According to HSE06 on r2SCAN+rVV10 geometries, perovskite SrZrO3 with 1 La and 1 K co-substituted on the Sr site in 8 formula units (lowest-energy configuration found, zero stress, space group Pm) (remark: not checked against measurements) has a calculated bandgap energy of 5.38 eV. At the r²SCAN level, an O atom (bonded to 1 Ga and 3 Zn; to 1 Ga and 2 Zn without the defect; 2.50 Å from the defect) at an O vacancy holding two H (charge +2; as one H on metal and a hydroxyl; the missing O was bonded to 1 Ga and 3 Zn; nearest metals Ga at 1.7 Å, Zn at 2.1 Å, Zn at 2.1 Å, Zn at 2.3 Å and Zn at 3.4 Å) in a-Ga-Zn-O (cation ratio Ga:Zn = 1:5) (remark: not checked against measurements; a learned potential made the glass; without the cell's charged background, about 0.2 eV higher per unit of positive charge; with the core hole its sign may differ) shows an initial-state contribution to the O 1s binding energy shift from the average over O atoms in the defect-free film of 0.60 eV and an initial-state contribution to the O 1s binding energy shift, referenced to the same atom with no defect present of 0.97 eV. At the HSE06 level, W_Al in cubic ordered AlSb0.75As0.25 (space group P-43m) (ordered structure, atoms exchanged with the bulk elements) (remark: a hybrid suits this metal reservoir poorly; not checked against measurements) shows a formation energy with the Fermi level at midgap of 4.04 eV, a ground-state defect charge for E_F − E_V = E_g/2 of 0.00 e, a formation energy in the +1 charge state with the Fermi level at the valence band maximum of 3.40 eV and a formation energy in the 0 charge state with the Fermi level at the valence band maximum of 4.04 eV. At the LAK on r2SCAN geometries level, an O atom (bonded to 2 Ga and 1 Zn; 2.48 Å from the defect) at an O vacancy holding two H (charge +2; as one H on metal and a hydroxyl; the missing O was bonded to 2 Ga and 1 Zn; nearest metals Ga at 1.8 Å, Ga at 2.1 Å, Zn at 2.5 Å, Ga at 2.9 Å and Ga at 3.1 Å) in a-Ga-Zn-O (cation ratio Ga:Zn = 5:1) (remark: such values missed their lab check; a learned potential made the glass) shows a nuclear quadrupole coupling constant C_Q of ¹⁷O of 4.92 MHz. At the HSE06 level, the (In_Si + Ge_Si) complex in c-silicon (M_tot = 1 μ_B at q = 0, M_tot = 0 μ_B at q = -1) (remark: from an extrapolated curve; such values missed their lab check) shows a lattice relaxation energy in charge state 0, starting from the relaxed structure of charge state -1 of 0.11 eV and a Huang–Rhys factor on the q = 0 potential energy surface, starting from the q = -1 structure of 4.9. According to PBEsol on rescaled r2SCAN geometries, a free-standing 0.47 nm diameter [010] nanowire of PdSi (space group Pnma) (4 atoms per repeat, as Pd2Si2) (remark: this method missed its lab check on elements' work functions; counted from a Fermi level inside its gap) has a WF of 4.63 eV. According to ωB97X-D3(BJ), the protolysis transition state (AlF3 + CH3C(O)OH → Al(CH3C(O)O)F2 + HF, gas phase) (along the singlet reaction coordinate) has a length of the forming H–F bond of 0.96 Å and a MBO(H···F) for the bond being formed of 0.84. At the LAK on r2SCAN geometries level, an O atom (bonded to 2 Ga and 1 Zn; 3.23 Å from the defect) at an O vacancy holding two H (charge +2; as one H on metal and a hydroxyl; the missing O was bonded to 2 Ga and 1 Zn; nearest metals Ga at 1.6 Å, Zn at 2.7 Å, Ga at 2.8 Å, Ga at 2.8 Å and Ga at 3.1 Å) in a-InGaZnO (In:Ga:Zn = 1:2:1) (remark: such values missed their lab check; a learned potential made the glass) shows a nuclear quadrupole coupling constant C_Q of ¹⁷O of 5.13 MHz. According to HSE06, Ir_Pb in tetragonal PTO (remark: spin-orbit coupling matters here, and is left out; less sure for a partly filled d or f shell; the host's gap is unsure) has a (+2/+1) level relative to the valence band maximum of 0.68 eV, a (+2/+1) level's depth below the conduction band minimum of 2.43 eV, a (+1/0) level relative to the valence band maximum of 1.08 eV, a (+1/0) level's depth below the conduction band minimum of 2.03 eV, a (0/-1) level relative to the valence band maximum of 1.42 eV and a (0/-1) level's depth below the conduction band minimum of 1.69 eV. According to r2SCAN+rVV10, the band of the bend of H bonded to two Ge (mixed with the bend of GeH bonded to two Ge; the lower in wavenumber of 2 such; one mode per cell) at the reacting site after the step H* + H* → H2(g) (with both atoms from the first of two neighbouring top atoms that aren't dimerised (GeH-H and GeH-H); each site atom also has an outer H) on hydrogen-terminated Ge(001) 2×1 surface (in-plane cell area of 2.6 nm²) (remark: not checked against measurements; the product may have lower forms) has an infrared band strength per cell for out-of-plane polarisation of 0.0 km/mol. At the r2SCAN+rVV10 level, a surface Ir atom (bonded to 9 Ir, and to Cl of the adsorbate; 1.2 Å below the adsorbate-free surface's top heavy atom; one of 2 alike) beside intact adsorbed SnCl4 on Ir(111)-(2×2)-O (θ = 1/4, fcc sites) (adsorbed at an areal density of 0.98/nm²) (remark: at best metastable, as a reacted form is lower) shows a minimum bond distance r_min(Ir–Ir) of 2.71 Å, an Ir-Ir bond length (max) of 2.76 Å and an Ir–Cl(ads) bond length of 2.38 Å. At the HSE06 level, the (Y_Hf + Ti_Hf) complex in zircon-type hafnium orthosilicate (charge 0, spin 1/2, about C1 symmetry, nucleus: Y with 8 O at 2.20 to 2.43 Å, part of the defect, 2.33 Å from the atom with the most spin) (remark: the isotropic part lacks core polarization) shows a ⁸⁹Y isotropic hyperfine coupling constant of 1.27 MHz and an anisotropic ⁸⁹Y hyperfine parameter b (A∥ = a + 2b) of -0.49 MHz.